Computed values

According to r2SCAN on r2SCAN+rVV10 geometries, the adsorbed product of the step O-H* + O-Zr(NMe2)3* → (O)2Zr(NMe2)2* + HNMe2 (earlier: Zr(NMe2)4 binds at O-H and loses NMe2 as HNMe2) on amorphous SiO2 with 4.1 OH groups/nm² (coverage 0.69 per nm²) (remark: one small patch, and a learned potential made the glass; the surface is metastable, as it has a lower form; the product may have lower forms) has an adsorbate-induced vacuum level shift relative to the adsorbate-free surface of -0.32 eV.
According to r2SCAN on r2SCAN+rVV10 geometries, reacted acetic acid (split into C2H3O2 (on Hf) and H (on N)) on aminated m-HfO2(001) with 3.8 bridging NH2/nm² and 3.8 bridging OH/nm² (coverage 0.95 per nm²) (remark: the surface is metastable, as it has a lower form; other products may be lower) has an adsorbate-induced vacuum level shift relative to the adsorbate-free surface of 0.06 eV.
At the r2SCAN on r2SCAN+rVV10 geometries level, the adsorbed product of the step O-H* + Ru(EtCp)2 → O-Ru(EtCp)* + EtCpH on hydroxylated α-Al2O3(0001) surface with 15.3 bridging OH groups per nm² (coverage 0.73 per nm²) (remark: the product may have lower forms) shows an adsorbate-induced vacuum level shift relative to the adsorbate-free surface of 0.48 eV.
At the r2SCAN on r2SCAN+rVV10 geometries level, reacted F2 (split into 2 × F (on Si)) on Si(100)-(2×1) slab with one NH2 at the same end of every dimer in a row and one H at the opposite end (coverage 0.85 per nm²) (remark: other products may be lower) shows an adsorbate-induced vacuum level shift relative to the adsorbate-free surface of 0.10 eV.
According to r2SCAN on r2SCAN+rVV10 geometries, intact adsorbed In(NMe2)3 on clean amorphous InGaZnO4 (coverage 0.86 per nm²) (remark: one small patch, and a learned potential made the glass) has an adsorbate-induced vacuum level shift relative to the adsorbate-free surface of -1.62 eV.
According to r2SCAN on r2SCAN+rVV10 geometries, the adsorbed product of the step N-Hf(C5H5)(NMe2)2* + N2H4 → N-Hf(C5H5)(NMe2)(NHNH2)* + HNMe2 (earlier: HfCp(NMe2)3 binds at N-H and loses NMe2 as HNMe2) on NH2- and NH-covered beta-phase Si3N4(0001) (6.0 and 6.0 per nm², respectively) (coverage 0.67 per nm²) (remark: the product may have lower forms) has an adsorbate-induced vacuum level shift relative to the adsorbate-free surface of 0.04 eV.
According to r2SCAN on r2SCAN+rVV10 geometries, reacted HCl (split into Cl (with no bond to the surface) and H (on O)) on hydroxylated MgO(111), with 13.1 bridging OH per nm² (coverage 1.09 per nm²) (remark: other products may be lower) has an adsorbate-induced vacuum level shift relative to the adsorbate-free surface of 2.34 eV.
At the r2SCAN on r2SCAN+rVV10 geometries level, reacted H2 (split into H (on N) and H (on Al)) on bare AlN(10-10) surface (coverage 1.08 per nm²) (remark: other products may be lower) shows an adsorbate-induced vacuum level shift relative to the adsorbate-free surface of 0.19 eV.
According to r2SCAN on r2SCAN+rVV10 geometries, reacted RuO4 (split into O3Ru (on Ge and Si) and O (on Si)) on hydrogen-passivated Si0.5Ge0.5(100)-2×1 surface (one H on each dimer atom) (coverage 0.82 per nm²) (remark: one random arrangement of the alloy; other products may be lower) has an adsorbate-induced vacuum level shift relative to the adsorbate-free surface of 0.28 eV.
At the r2SCAN on r2SCAN+rVV10 geometries level, reacted HfCp(NMe2)3 (turned into C11H24HfN3 (with H from the slab, on O)) on hydroxylated anatase TiO2(001), with 4.7 terminal OH per nm² (coverage 0.78 per nm²) (remark: the real surface's full reconstruction is left out; other products may be lower) shows an adsorbate-induced vacuum level shift relative to the adsorbate-free surface of -0.67 eV.
According to r2SCAN on r2SCAN+rVV10 geometries, reacted MeOH (split into CH3O (on Ga) and H (on N)) on bare GaN(10-10) surface (coverage 1.01 per nm²) (remark: other products may be lower) has an adsorbate-induced vacuum level shift relative to the adsorbate-free surface of 0.15 eV.
At the r2SCAN on r2SCAN+rVV10 geometries level, the adsorbed product of the step HfCl4 → HfCl3* + Cl* on pristine bixbyite-type In2O3(111) (coverage 0.56 per nm²) (remark: the product may have lower forms) shows an adsorbate-induced vacuum level shift relative to the adsorbate-free surface of 0.90 eV.
According to r2SCAN on r2SCAN+rVV10 geometries, reacted SiMe3Cl (split into C3H9Si (on O) and Cl (on Zr)) on hydroxylated m-ZrO2(-111) at a bridging OH coverage of 4.5 nm⁻² (coverage 0.75 per nm²) (remark: other products may be lower) has an adsorbate-induced vacuum level shift relative to the adsorbate-free surface of 0.05 eV.
According to r2SCAN on r2SCAN+rVV10 geometries, the adsorbed product of the step O-H* + ZrCl4 → O-ZrCl3* + HCl on ZnO(0001) (wurtzite, hydroxylated, 5.6 bridging OH/nm²) (coverage 0.92 per nm²) (remark: the slab has an unscreened polarization field; the product may have lower forms) has an adsorbate-induced vacuum level shift relative to the adsorbate-free surface of 2.26 eV.